Simulation summary

At the sX-LDA level, KTlCdSnS4 [I222, no. 23] shows a computed smallest valence-to-conduction band gap at the same k-point of 3.044 eV. According to OFR2, TiNb3CN3 [P3m1, no. 156] (+1.6% biaxial strain in the (0001) plane, other dimensions held) has a density of states within about 0.2 eV of the Fermi energy of 0.454 states/eV per atom, a strain energy of 9.401 meV atom⁻¹ and an average in-plane stress (tensile positive) of 8.903 GPa. At the PET-OMat-S (machine-learned potential) level, Mn2FeAl3 [P4/mmm, no. 123] (+1% biaxial strain in the (001) plane) shows an average volume per atom of 12.5 A^3/atom. At the r2SCAN+SOC level, K2TcFCl5 [I4mm] shows a density of states within about 0.2 eV of the Fermi energy of 1.165 states/eV per atom. According to MS-PBEl, SnS [P-6m2, no. 187] has a density of states within about 0.2 eV of the Fermi energy of 0.212 states/eV per atom and a mean Fermi speed of 6.828 10⁵ m/s. At the DFT (r2SCAN) level, MnTiF6 [Fm-3m, no. 225] (-1% biaxial strain in the (111) plane) shows a computed Eg of 1.42 eV. According to BEEF-vdW, FeCo2Ge4 [C2/m, no. 12] (remark: doubtful: it includes the strain energy of another functional's geometry) has an enthalpy of formation of -0.03 eV atom⁻¹. According to r2SCAN+rVV10, HfTaS2Se2 [P-3m1, no. 164] has an average volume per atom of 22.2 A^3/atom. According to vdW-DF-cx, LiAu4 [Immm, no. 71] has an average volume per atom of 16.8 A^3/atom. At the hybrid DFT (HSE06) level, Ir5Pd [P4/mmm, no. 123] shows an average volume per atom of 14.1 A^3/atom. According to r2SCAN+D3(BJ), AsTe2 [R-3m, no. 166] has a volumetric mass density of 6.653 g/cm^3, an average nearest-neighbor distance of 2.871 Å, an a of 3.948 Å and a mean Te-site bond distance (CN = 3) of 2.871 Å. According to MACE-MPA-0 (machine-learned potential), CrIr2 [Cm, no. 8] (remark: without LO-TO splitting) has a top zone-centre optical mode of 245 cm-1. According to HSE06+D3(BJ), C3H6O [P2_1/c, no. 14] (remark: doubtful: the k-points may have missed a band edge, or a crossing of bands) has a conduction-band effective mass of 3.08 m_0. At the DFT (PBEsol) level, Rb4NaI5 [Immm] shows a volumetric mass density of 3.654 g/cm^3, an average nearest-neighbor distance of 3.497 Å, an a of 4.988 Å, a cell parameter along the b axis of 7.185 Å, a c of 25.35 Å and a mean Na-site bond distance (CN = 6) of 3.405 Å. According to HSE12, ScMo2B6 [P6/mmm] has a compression modulus of 292 GPa. According to DFT (r2SCAN), Hf2TiPd4Bi4 [Pm, no. 6] has a density of states within about 0.4 eV of the Fermi energy of 0.480 states/eV per atom. At the r2SCAN+rVV10 level, Co5Ga4Al [P4/mmm, no. 123] (-1.5% uniaxial strain along [110]) shows an average volume per atom of 11.3 A^3/atom. According to MACE-MPA-0 (machine-learned potential), SmAg2Ge2 [I4/mmm, no. 139] (+1% biaxial strain in the (001) plane) has a strain energy of 1.511 meV atom⁻¹ and an average in-plane stress (tensile positive) of 1.168 GPa. According to PET-MAD-S 1.6 (machine-learned potential), Ag2HgSiSe3Te [Cm, no. 8] has an average volume per atom of 27.1 A^3/atom. According to MACE-MPA-0 (machine-learned potential), Ca8Bi3SbO2 [Amm2, no. 38] (remark: without LO-TO splitting) has a top zone-centre optical mode of 324 cm-1. According to PBEsol+DMFT, V2SSe3 [Pmn2_1, no. 31] (+3% biaxial strain in the (001) plane) has a largest screened d-shell local moment in the paramagnetic phase of 0.908 μB, a largest instantaneous d-shell magnetic moment of 1.973 μB and a m*/m_band of 1.883. At the MACE-MPA-0 (machine-learned potential) level, Hg4SSeTe2 [I-4, no. 82] (+2.4% biaxial strain in the (100) plane) shows a strain energy of 4.094 meV atom⁻¹ and an average in-plane stress (tensile positive) of 0.827 GPa. According to TM, CoSb2-type IrN2 (-2.25% biaxial strain in the (100) plane) has a conduction-band effective mass of 1.75 m_0. According to OFR2, Y7In2Se3 [C2/m] (+3% biaxial strain in the (001) plane) (remark: doubtful: the average over energy may be far from the value at the Fermi level itself, and can even change the other way) has a density of states within about 0.4 eV of the Fermi energy of 0.840 states/eV per atom.